Simulation summary

We ran DFT (r2SCAN) on C11b CuHf2(100) surface (6.3 Å thick) (remark: doubtful: it includes the strain energy of another functional's geometry) and found that its surface energy is 2.2 J/m2. We ran SevenNet-l3i5 (machine-learned potential) on SnMn3(0001) surface (P63/mmc) (8.5 Å thick) and found that its surface energy is 1.3 J/m2. We ran MACE-MPA-0 (machine-learned potential) on AlInCaO4(11-20) surface (R3m) (8.5 Å thick) and found that its surface energy is 0.6 J/m2. When NiPdGe2(100) surface (Pmn21) (7.0 Å thick) is calculated with PET-OMAD-S (machine-learned potential), the surface energy is 1.4 J/m2. We ran PET-MAD-S 1.6 (machine-learned potential) on NbTiC2(11-20) surface (R-3m) (6.2 Å thick) and found that its surface energy is 3.6 J/m2. We ran DFT (PBEsol) on the (100) surface of D022 VAl3 (I4/mmm) (5.6 Å film) and found that its surface energy is 2.1 J/m2. When the (001) surface of ReSTe (F-43m) (5.0 Å film) is calculated with DFT-LDA (remark: doubtful: it includes the strain energy of another functional's geometry), the surface energy is 0.9 J/m2. When chalcopyrite copper indium diselenide(110) surface (I-42d) (6.1 Å thick) is calculated with MACE-MPA-0 (machine-learned potential), the surface energy is 0.3 J/m2. When SnPbSTe(11-20) surface (R3m) (4.3 Å thick) is calculated with r²SCAN+rVV10 (remark: doubtful: it includes the strain energy of another functional's geometry), the surface energy is 0.3 J/m2. We ran DFT (PBE) on hafnium orthosilicate(110) surface (I41/amd) (4.7 Å thick) (remark: doubtful: it includes the strain energy of another functional's geometry) and found that its surface energy is 1.2 J/m2. We ran DFT (PBEsol) on IrTaSi2(110) surface (Pmn21) (10.0 Å thick) (remark: doubtful: it includes the strain energy of another functional's geometry) and found that its surface energy is 1.3 J/m2. We ran DFT (PBE) on TaGeSi(0001) surface (P3212) (6.7 Å thick) and found that its surface energy is 2.0 J/m2.